First-principles data

I4/mmm MoSi2(001) on Imma SiB3(100), fit 2 | r²SCAN+rVV10 with HSE06 band edges (remark: this method failed a lab check: a barrier's change between two metals on one substrate) | Schottky barrier to the conduction band 1.09 eV | Schottky barrier to the valence band 1.10 eV
Fm-3m Pd(100) on Fm-3m CaSe(100) | r²SCAN+rVV10 with HSE06 band edges (remark: this method failed a lab check: a barrier's change between two metals on one substrate) | Schottky barrier to the conduction band 1.15 eV | Schottky barrier to the valence band 1.70 eV